{"formula": "rhombohedral Co3IrZr2", "sg": "R-3m, rhombohedral", "xc": "r2SCAN", "bulk modulus [GPa]": 175}